- trigonal dilithium hexafluorozirconate: evGW0@r²SCAN calculated bandgap energy 11.8 eV
- YLuO₃ [Pnma, #62], +3% biaxial strain in the (100) plane, other dimensions held: HSE06 calculated bandgap energy 5.6 eV
- Pb₄ZnS₅ [I4, #79]: HSE06 calculated bandgap energy 1.7 eV
- BaCdPt [P4/nmm, #129], -1.2% biaxial strain in the (001) plane: OFR2 calculated bandgap energy 0.0 eV
- ordered ScInTe₁.₇₅Se₀.₂₅ [R3m, #160]: MN15-L calculated bandgap energy 0.0 eV
- CaMgSb [I4/mmm, #139]: LDA calculated bandgap energy 0.0 eV
- AuGaS₂ [I4̄2d, #122], on the lattice of AgGaS2: HSE06 calculated bandgap energy 1.0 eV
- Fe₁₀SnPb [C2/m, #12]: PBEsol+SOC calculated bandgap energy 0.0 eV
- BaPt₂Ge [P6₃/mmc, #194]: r²SCAN calculated bandgap energy 0.0 eV
- L12 Pt₃Al, +1.6% biaxial strain in the (110) plane: HSE06 calculated bandgap energy 0.0 eV
- Sc₂CoRh₃Sn₂ [Fmmm, #69], +3% uniaxial strain along [100]: HSE06 calculated bandgap energy 0.0 eV
- AgAuZnSiS₄ [I4̄, #82], -1% biaxial strain in the (001) plane: B1WC calculated bandgap energy 1.9 eV